Within DLPNO-CCSD(T)/CBS//B3LYP-D4 plus ωB97M-V/SMD solvation, the reaction of the F⁻ anion with Ge(SiH₃)(OH)₂–SiH₃ (model compound for SiGe) that cleaves the Ge–Si linkage in water (microsolvated by 2 extra waters, 1 mol/L etchant, associative route) (remark: this method missed its lab check) is found to have a ΔG of the reactant complex vs. separated reactants (25 °C) of 8.9 kJ mol⁻¹, a ΔG of TS1 for Ge-F bond formation at 25 °C with respect to the separate reactants of 36.3 kJ mol⁻¹, a ΔG for forming the first intermediate, an adduct, from the separate reactants at 25 °C of 33.1 kJ mol⁻¹, a relative free energy of TS2 at 25 °C (Ge-Si cleavage, separated reactants taken as zero) of 115.0 kJ mol⁻¹, a Gibbs free energy of the second intermediate (bond cleaved, new group on the central atom) relative to the separated reactants at 25 °C of 107.9 kJ mol⁻¹ and a Gibbs free energy change at 25 °C from the isolated reactants to the third transition state (transfer of hydrogen) of 114.3 kJ mol⁻¹.